Formula, Symmetry, System, Functional, Remark, Formation energy from the elements [eV/atom], measured
Eu2Y4Ag5Ga17, C2/m, -, PBE+U, -, -0.44, -
K3NaFeCl6, R-3m, -, DFT (r2SCAN), -, -1.85, -
ordered Hf0.75Zr0.25Se2, "Amm2, No. 38", -, DFT (PBE), doubtful: it includes the strain energy of another functional's geometry, -1.06, -
In2Pb3S6, "P3m1, No. 156", -, rev-vdW-DF2, -, -0.46, -
ordered Sc0.125Ga0.375Al0.5N, "Pm, No. 6", -, DFT (PBEsol), -, -1.18, -
HfTi2TaO8, Pm, -, DFT (r2SCAN), -, -3.32, -
Sn2Pd3Ag3, "P-6m2, No. 187", -, DFT (PBEsol), -, -0.27, -
AlB4N5, "R3m, No. 160", -, SevenNet-0 (machine-learned potential), -, -1.04, -
NbScSr3O7, "I4mm, No. 107", -, DFT (PBEsol), -, -3.11, -
ZrP5, "Cmcm, No. 63", -, PET-OMAD-S (machine-learned potential), doubtful: it includes the strain energy of another functional's geometry, -0.51, -
TiSnS4, P-3m1, -, PBE+D3(BJ), -, -0.95, -
NbWO4, "Pmmm, No. 47", -, DFT (PBE), -, -2.18, -
Al2BiLaO6, "P42/mcm, No. 132", -, r2SCAN+D3(BJ), -, -2.98, -
SnCuNi2, "P3m1, No. 156", -, DFT (PBEsol), doubtful: it includes the strain energy of another functional's geometry, -0.14, -
Ir3Ti3Ge2Si, "P3, No. 143", -, optB88-vdW, -, -0.75, -
ReWSeTe3, "P3m1, No. 156", -, optB88-vdW, doubtful: it includes the strain energy of another functional's geometry, 0.09, -
SrPbO2, P4/mmm, -, DFT (r2SCAN), doubtful: it includes the strain energy of another functional's geometry, -2.07, -
AlLuLa2O6, "R3, No. 146", -, MACE-MPA-0 (machine-learned potential), -, -3.42, -
ordered Ga0.5Al0.5N, "P3m1, No. 156", "P3m1 configuration, 25% heteroatomic pairs", SCAN, doubtful: it includes the strain energy of another functional's geometry, -1.09, -
SnZrReSe6, P3m1, -, DFT (PBEsol), doubtful: it includes the strain energy of another functional's geometry, -0.52, -
Ir3Ru4, "R-3m, No. 166", -, DFT (PBE), doubtful: it includes the strain energy of another functional's geometry, 0.02, -
NbBiPb2O6, "Pmm2, No. 25", -, r2SCAN+rVV10, -, -1.86, -
NiSb, Fm-3m, -, DFT (LDA), -, -0.04, NiSb (P63/mmc): formation enthalpy = -65.3 kJ/mol
WPF, "P-6m2, No. 187", -, PBE+D3(BJ), -, -0.37, -